First-principles data

CuNi2Se4 (space group C2/m) by HSE06 -> heat of formation -0.23 eV/atom
Fe2PtNi9 (space group P4/mmm) by LDA -> heat of formation -0.06 eV/atom
Fe3AlB4 (space group Pmmm) by PET-OMat-S (machine-learned potential) -> heat of formation -0.28 eV/atom
CaB2F8 (space group P-3m1) by rev-vdW-DF2 -> heat of formation -3.26 eV/atom
Ru4Pt (space group Immm) by PET-OMat-S (machine-learned potential) -> heat of formation 0.05 eV/atom
C10H6In2F4N4 (space group C2/m) by rVV10 -> heat of formation -0.31 eV/atom
Pb2CdSnTe4 (space group P2/m) by LDA (remark: doubtful: it includes the strain energy of another functional's geometry) -> heat of formation -0.27 eV/atom
Ru3Ir (space group Pmm2) by LAK (remark: doubtful: it includes the strain energy of another functional's geometry) -> heat of formation -0.05 eV/atom
ScZr8 (space group P6/mmm) by PBEsol -> heat of formation -0.03 eV/atom
Ga4Al3PAs6 (space group R3m) by SevenNet-l3i5+D3(BJ) (machine-learned potential) -> heat of formation -0.39 eV/atom
NbRuCoAl9 (space group R3) by PBEsol -> heat of formation -0.26 eV/atom
InAl4P4As (space group I-4) by PBEsol+D3(BJ) -> heat of formation -0.42 eV/atom
B19 TiPt (space group Pmma) by SevenNet-l3i5 (machine-learned potential) -> heat of formation -0.96 eV/atom
Pt2Ag3 (space group I4/mmm) by SevenNet-0 (machine-learned potential) -> heat of formation 0.02 eV/atom
TaP (space group Cmcm) by PET-MAD-S 1.6 (machine-learned potential) -> heat of formation -0.64 eV/atom
tilasite (CaMgAsO4F) by SevenNet-0 (machine-learned potential) -> heat of formation -2.51 eV/atom
La5Bi3 (space group P63/mcm) by SevenNet-0 (machine-learned potential) -> heat of formation -0.82 eV/atom
Sr4MgS5 (space group I4/mmm) by OFR2 (remark: doubtful: it includes the strain energy of another functional's geometry) -> heat of formation -2.08 eV/atom
LiSr2AuO4 (space group P4/mmm) by vdW-DF-C09 -> heat of formation -2.18 eV/atom
TaW2 (space group Fd-3m) by SCAN (remark: doubtful: it includes the strain energy of another functional's geometry) -> heat of formation 0.10 eV/atom
Hf2Br5Cl (space group Amm2) by SevenNet-l3i5 (machine-learned potential) (remark: doubtful: it includes the strain energy of another functional's geometry) -> heat of formation -1.48 eV/atom
AuPdNiGa (space group Pmmm) by OFR2 -> heat of formation -0.30 eV/atom
Sc4S3Te3 (space group Cm) by PET-OMat-S+D3(BJ) (machine-learned potential) -> heat of formation -1.54 eV/atom
NbCrSe5 (space group P21/m) by LDA (remark: doubtful: it includes the strain energy of another functional's geometry) -> heat of formation -0.57 eV/atom